Calculated properties

Calculations on BaGdO (P4/nmm) with DFT (r2SCAN) yield a density of 4.91 g/cm³, a cohesive energy of 4.99 eV/atom and a states at Fermi level of 0.39 per eV per atom.
Calculations on YPdRuO5 (#15) with DFT (r2SCAN) yield a density of 5.87 g/cm³, an energy above competing phases of 264 meV/atom and a cohesive energy of 5.21 eV/atom.
Calculations on ZrMo2O6 (#14) with DFT (r2SCAN) yield a density of 6.12 g/cm³, an energy above competing phases of 22 meV/atom, a cohesive energy of 6.41 eV/atom and a states at Fermi level of 0.11 per eV per atom.
Calculations on SrVO3F (Pnma) with r2SCAN+rVV10 yield a density of 4.30 g/cm³, an energy above competing phases of -3 meV/atom and a cohesive energy of 5.94 eV/atom.